DFT results

PBEsol gives Pb_{In} in rhombohedral yttrium indium nitride (Y3In2N5) (space group R-3m) (site fraction 1/6) (remark: doubtful: it includes the strain energy of another functional's geometry) a substitution energy of 2.14 eV.
PW91 predicts that a (110) slab of Cu-In-Al compound CuInAl (about 9 Å thick, with thallium in place of the outermost indium) (remark: doubtful) has an electronic density of states near the Fermi level (within about 0.2 eV) of 0.469 states/eV per atom.